| Crystal | Space group | System | Theory | Nearest-neighbour Ba–O distance, charge state 0 [angstrom] | Ba dopant offset from the lattice site at q = 0 [angstrom] | Nearest-neighbour Ba–O distance, charge state -2 [angstrom] | Ba dopant offset from the lattice site at q = -2 [angstrom] | Nearest-neighbour Ba–O distance, charge state -4 [angstrom] | Ba dopant offset from the lattice site at q = -4 [angstrom] |
|---|---|---|---|---|---|---|---|---|---|
| WO3 | P21/c | Ba on W's site | r²SCAN | 2.44 | 1.00 | 2.42 | 0.64 | 2.36 | 0.53 |